PET-OMat-S (machine-learned potential) predicts that UCu$_2$Ge$_2$ (P4/nmm, tetragonal) has a VRH shear modulus G of 41.15 GPa, an E$_{Hill}$ of 109.2 GPa, an elastic stiffness c11 of 145.8 GPa, an elastic stiffness c12 of 76.38 GPa, an elastic stiffness c13 of 89.32 GPa and an elastic stiffness c33 of 142.3 GPa.